Computed values

Calculations on Cd replacing Zn (Cd(Zn)) in ScPt6Zn [P4/mmm] (1/4 substitution) with r2SCAN+SOC yield an electronic density of states near the Fermi level (within about 0.4 eV) of 0.676 states/eV per atom.